{"compound": "MgAs₂Te₂Se₂", "space_group": "R3̄m", "method": "hybrid DFT (HSE06)", "calculated electronic band gap [eV]": 1.07}
{"compound": "InGaO₃", "space_group": "R3c", "method": "hybrid DFT (HSE06)", "calculated electronic band gap [eV]": 3.41, "expt.": "InGaO3 (β-Ga2O3 type, C2/m): band gap 3.3 eV (approximate)"}
{"compound": "NaGdTi2O6", "space_group": "Cmcm", "method": "hybrid DFT (HSE06)", "calculated electronic band gap [eV]": 3.74}
{"compound": "LaAl₂N₃", "space_group": "Cmc2₁", "method": "DD-r²SCANH with spin-orbit coupling", "calculated electronic band gap [eV]": 3.25}
{"compound": "ScAsSe₂S", "space_group": "P2₁/m", "method": "evGW0", "calculated electronic band gap [eV]": 2.00}
{"compound": "HoRuB2", "space_group": "Pnma", "method": "DFT (r2SCAN)", "remark": "4f levels left out", "calculated electronic band gap [eV]": 0.00}
{"compound": "Cu3TaTe4", "space_group": "P-43m", "method": "DD-r²SCANH with spin-orbit coupling", "calculated electronic band gap [eV]": 1.70}
{"compound": "SiTe₂", "space_group": "P2₁/c", "method": "hybrid DFT (HSE06)", "calculated electronic band gap [eV]": 1.60}